Calculated properties

formula & system & functional & remark & Hf 4f7/2 binding energy shift relative to the substrate peak [eV] \\
\hline
hydroxylated ($\bar{1}$11) surface of monoclinic HfO$_2$ with 2.3 terminal and 2.3 bridging OH groups per nm² & surface Hf atom (bonded to 7 O; 1.5 Å below the adsorbate-free surface's top heavy atom) beside intact adsorbed Ti(OMe)4, adsorbate coverage of 0.76 per nm² & PBEsol ΔSCF on r2SCAN+rVV10 geometries & its lab check passed, but had no case like this; a bond of the surface opens; less sure for a transition metal in a compound & -0.13 \\